First-principles data

alpha-quartz SiO2, O-site S, charge +1, spin 1/2, about C1 symmetry, nucleus: O with 2 Si at 1.58 to 1.63 Å, 3.01 Å from the atom with the most spin | HSE06 hybrid DFT | isotropic ¹⁷O hyperfine coupling a: -2.40 MHz | axial ¹⁷O hyperfine coupling b (A∥ = a + 2b): -5.31 MHz | quadrupole coupling eQVzz/h of ¹⁷O: -5.37 MHz | field-gradient asymmetry η: 0.32 | net spin on the atom (in its Voronoi cell): 0.029 electrons | net s spin on the atom (in its PAW sphere): 0.001 electrons
surface reaction Ta(CO)3_ads → Ta(CO)2_ads + CO_ads on Al3Ta(110), Al termination | rev-vdW-DF2 (remark: this method puts whole depositions too far uphill) | reaction energy (each species adsorbed separately): 0.88 eV
Cl-covered Pt(111) (3.7 Cl atoms per nm² on the terrace), etch step *PtCl2 + *Cl → PtCl3(g) (the Pt is an adatom, and takes Cl from the terrace), 1.07 nm² slab cell | rev-vdW-DF2//r2SCAN+rVV10 (remark: not checked against measurements; its electronic state is in doubt; the open-shell product is less sure) | overall barrier (largest rise from any state to a later one, desorption included): 3.72 eV
gaseous Ir(OH), name: hydroxoiridium | binary-encounter-Bethe (BEB) theory on Hartree-Fock orbitals with an ωB97M-V threshold (remark: not checked against measurements; its ionization threshold is unsure; Hartree-Fock's electronic state may differ from DFT's) | total electron-impact ionization cross section at 10 eV: 0.165 Å² | total electron-impact ionization cross section at 12 eV: 0.691 Å² | total electron-impact ionization cross section at 15 eV: 1.79 Å² | total electron-impact ionization cross section at 20 eV: 3.59 Å² | total electron-impact ionization cross section at 30 eV: 5.92 Å² | total electron-impact ionization cross section at 50 eV: 7.73 Å²